First-principles data

Cd3Sn2SeTe4 in Cm, on the lattice of Pb3Sn2SeTe4; r2SCAN; mean distance to the closest neighbouring atom 2.868 Å; average distance from the Cd site to its 6 nearest neighbors 3.214 Å
BaSr2Ti3O9 in P-3m1, +2.4% uniaxial strain along [11-20], other dimensions held; r2SCAN; mean distance to the closest neighbouring atom 2.139 Å; smallest first-neighbour distance of barium 2.806 Å; maximum distance from Ba to its first-shell neighbors 2.856 Å
ScNb3Co8 in R3m, on the lattice of ScZr3Co8; r2SCAN; mean distance to the closest neighbouring atom 2.537 Å; average distance from the Nb site to its 16 nearest neighbors 2.858 Å
ScAlCl6, 2D form, +0.75% biaxial strain in its plane; r2SCAN; mean distance to the closest neighbouring atom 2.355 Å; vertical distance between the top and bottom atoms 2.716 Å; smallest first-neighbour distance of aluminum 2.335 Å; maximum distance from Al to its first-shell neighbors 2.335 Å